Compound; Space group; Functional; Elastic constant C44 [GPa]; Poisson's ratio (Hill average); Vickers hardness (empirical estimate) [GPa]; Longitudinal speed of sound in a polycrystal [km/s]; Transverse speed of sound in a polycrystal [km/s]; Elastic Debye temperature [K]
Ga6PAs2Sb3; P3m1; PBEsol; 31.83; 0.249; 5.473; 4.518; 2.612; 294.8